DFT results

r²SCAN+rVV10 gives a gain peak (mostly the umbrella of CH3 bonded to Si) in the infrared difference spectrum (after less before, reacting groups only, field normal to the surface, 20 cm-1 line width) of the step SiH3CH3(g) → SiH3* + CH3* (at two bonded surface atoms (bare Si and bare Si)) on otherwise hydrogen-covered silicon (110) face (1.3 nm² supercell) (remark: not checked against measurements; the product may have lower forms) an IR intensity gain per cell, expressed as a single line of equal peak height of 5.1 km/mol.